Simulation summary

CoCuIn3 (P3m1), (11-20) surface, 6.6 Å film; LDA (remark: doubtful); electronic density of states near the Fermi level (within about 0.2 eV): 0.635 states/eV per atom
NbSi (P213); r2SCAN+rVV10; electronic density of states near the Fermi level (within about 0.2 eV): 0.450 states/eV per atom
Ba2SrMg (P4mm), (110) face, 15.0 Å slab; LDA; electronic density of states near the Fermi level (within about 0.2 eV): 1.001 states/eV per atom
RhAl3 (P63/mmc), (0001) face, 11.6 Å slab; PBEsol; electronic density of states near the Fermi level (within about 0.2 eV): 0.559 states/eV per atom